First-principles data

a single W adatom at an A step (with a square microfacet) of Zr(0001)
functional: RPBE
remark: the same calculation in r2SCAN+rVV10 missed its lab check on barriers; the adatom is metastable, as it's lower once it enters or rearranges the surface; it may sink or react before it hops; the slab's magnetism may be an artefact
E_d for hopping along the lower side of the step edge: 0.884 eV

silicon nitride Si-N scission by OH⁻ with N(CH3)4⁺ (aqueous, cluster model Si(NHSiH3)(OH)2-NHSiH3), 3 more waters included explicitly, 1 mol dm⁻³ etchant with its components already associated, proceeds associatively
functional: ωB97M-V/SMD//B3LYP-D4
remark: this method missed its lab check; in ωB97M-V/SMD it lies below a neighboring minimum, so is no barrier from that side
TS3 free energy vs. free reactants (H transfer with Si-N bond rupture, 25 °C): 28.8 kJ mol⁻¹